r2SCAN+rVV10 gives LuZnHfN3 (space group R3m) a net moment of 0.00 μB/atom.

r2SCAN predicts that BaLi2SiS4 (space group I-42m) has a net moment of 0.00 μB/atom.

r2SCAN predicts that Ta4C3 (space group R3m) has a net moment of 0.00 μB/atom.

r2SCAN+rVV10 predicts that Rb9In5As8 (space group Ccce) has a net moment of 0.00 μB/atom.

r2SCAN+D3 predicts that Sr2HgTaO6 (space group P-1) (remark: the magnetic order is undecided) has a net moment of 0.08 μB/atom.

r2SCAN+rVV10 predicts that Tl2SiS4 (space group P-1) has a net moment of 0.00 μB/atom.

r2SCAN+rVV10 predicts that Ga2PbTe4 (space group I422) has a net moment of 0.00 μB/atom.

r2SCAN gives LiLa2O6As (space group P-1) a net moment of 0.00 μB/atom.

HSE06 predicts that Sn5Au3Pt2Hf2Sc3 (space group Imm2) has a net moment of 0.00 μB/atom.

r2SCAN+U gives Zn2Mo3O8 (space group P63mc) a net moment of 0.00 μB/atom.

r2SCAN predicts that ordered Cu2SiSe0.5S2.5 (space group Cm) has a net moment of 0.00 μB/atom.

r2SCAN+U predicts that Ni2BaF6 (space group P-31m) (remark: the magnetic order is undecided) has a net moment of 0.44 μB/atom.

r2SCAN+rVV10 predicts that CdGe6Te7 (space group Cm) has a net moment of 0.00 μB/atom.

r2SCAN+rVV10 gives VKCl6 (space group C2/c) a net moment of 0.00 μB/atom.

r2SCAN predicts that ReScCs2B2O9 (space group C2221) has a net moment of 0.00 μB/atom.

r2SCAN+rVV10 predicts that AgPdMg2GeSb (space group R3m) has a net moment of 0.00 μB/atom.

r2SCAN gives LiLuF4 (space group Pnma) a net moment of 0.00 μB/atom.

r2SCAN gives Zn4Zr5 (space group I4/mmm) a net moment of 0.00 μB/atom.

r2SCAN predicts that ScZn2KO4 (space group R-3m) has a net moment of 0.00 μB/atom.

PBEsol gives Sc4B4CO (space group R3m) a net moment of 0.00 μB/atom.

r2SCAN+D4 gives Bi2NbHf (space group Amm2) a net moment of 0.00 μB/atom.

r2SCAN predicts that Re2Ba2O9 (space group Pnma) has a net moment of 0.00 μB/atom.

r2SCAN+rVV10 gives BiLiSe2 (space group R-3m) a net moment of 0.00 μB/atom.

r2SCAN gives Sn2Sb2Se5 (space group P-3m1) a net moment of 0.00 μB/atom.